DFT results

We ran HSE06 on the (110) surface of CdZnTe2 (Pmc21) (11.5 Å film) and found that its computed smallest direct gap is 2.216 eV.
When Si-site Ga (Ga$_\text{Si}$) (site 3 of 3) in Si$_4$GeSn$_3$ (Pmm2, #25) (1 out of 16) is calculated with HISS, the density of states within about 0.4 eV of the Fermi level is 0.151 states/eV per atom.
We ran MACE-MPA-0 (machine-learned potential) on the Rh$_6$Al$_2$B(111) surface (Fm$\bar{3}$m, #225) (9.0 Å slab) and found that its surface energy is 2.0 J/m².
We ran HSEsol+SOC on an atomically thin sheet of Zr$_2$Pt$_3$Se$_{10}$ (C2/m, #12) (1L) and found that its computed smallest direct gap is 1.205 eV.
We ran BEEF-vdW on Pd-site Pt (Pt$_\text{Pd}$) in SrPdZnGe$_2$ (I$\bar{4}$m2, #119) (1 out of 5) (remark: doubtful: it includes the strain energy of another functional's geometry) and found that its substitution energy is -0.1 eV.
We ran PBEsol on the (11-20) surface of InSn2Te3 (P-3m1) (8.8 Å film) (remark: doubtful) and found that its density of states within about 0.2 eV of the Fermi level is 0.222 states/eV per atom.
When VTeSe4 (C2/m) is calculated with rVV10 (remark: without LO-TO splitting), the highest zone-center phonon frequency is 237 cm⁻¹.
When Ba$_2$CaMoO$_6$ (C2/m, #12) is calculated with HSE06, the computed widest gap near the Fermi level is 3.580 eV and the computed gap between filled and empty levels is 3.580 eV.
We ran EV93 on AgCoCl$_3$ (Cmc2$_1$, #36) (remark: not the ground state) and found that its largest spin moment on one atom is 2.518 μB.
When CoNiAs (F$\bar{4}$3m, #216) is calculated with r²SCAN, the formation energy is -0.1 eV per atom.
When the (100) surface of Ag2ZnSiO4 (I-4) (7.4 Å film) is calculated with PBEsol, the ionization potential is 6.4 eV.
We ran HSE06 on ZrMnIn3 (P2/m) (remark: not the ground state) and found that its formation energy is -0.2 eV per atom.